DFT results

crystal  space group  method  calculated band gap [eV]
Ag₃Ni₄Ru  P1, no. 1  HSE  0.00